When LaBiPbSnO6 (#146) is calculated with DFT (r2SCAN) (remark: doubtful: the cell and its end members may not have kept one structure), the energy of mixing from La2PbSnO6 and Bi2PbSnO6 in the R3 structure is 0.373 meV/atom.